Calculated properties

formula; case; functional; remark; result
a free-standing (011) film of 8 cation layers cut from polar orthorhombic (Pca21) Hf0.5Zr0.5O2; polar axis c, Hf and Zr in alternate planes, with 5 H2O taken up on each face per 37 Å² cell; r²SCAN+rVV10; not checked against measurements; spacing between cation layers 7 and 8 (counted from the polarization's positive face) 1.783 Å
T-phase (P42/nmc) ZrO2 (100) film with 8 layers of metal ions and vacuum on both sides; surface cell repeated 1 by 2, nothing adsorbed, indexed using cell edges of 3.6, 3.6 and 5.2 Å; r²SCAN+rVV10; "not checked against measurements; it may have no barrier to the lower form; only metastable"; spacing between cation layers 7 and 8 (counted from the face with the higher vacuum level) 1.372 Å